{"formula": "Pb₃Zn₃S₂Se₄", "sg": "Cm", "xc": "rMS-RPBEl", "remark": "doubtful: it includes the strain energy of another functional's geometry", "enthalpy of formation [eV atom⁻¹]": -0.4}